DFT results

We ran ωB97X-D3(BJ) on gaseous Mo(vtms)(CO)4⁻ (doublet, anion of: tetracarbonyl(vinyltrimethylsilane)molybdenum) and found that its lowest Hirshfeld spin population among the carbonyl ligands is -0.03 and its Hirshfeld spin pop. per CO ligand (max) is 0.23.